Task: estimate the LAK on r2SCAN geometries result for an In atom (neighbours O at 2.10, 2.16, 2.19, 2.25, 2.25 and 2.43 Å; nearest metal In at 3.10 Å; 2.49 Å from the defect) at interstitial H (charge 0; as H on metal; nearest metals Zn at 1.8 Å, Zn at 1.9 Å, In at 2.5 Å, Ga at 2.8 Å and Zn at 3.4 Å) in non-crystalline InGaZnO4 formed by cooling at 3 kelvin per picosecond (remark: a learned potential made the glass; the structure isn't a minimum in HSE06; the isotropic part lacks core polarization; this form is never the stable one in HSE06).
Answer: ¹¹⁵In hyperfine tensor average (Axx + Ayy + Azz)/3 -78.0 MHz, ¹¹⁵In A-tensor principal value (smallest by absolute value) -76.7 MHz, ¹¹⁵In HFCC (intermediate-magnitude principal component) -77.3 MHz and largest-magnitude eigenvalue of the In-115 hyperfine matrix -80.0 MHz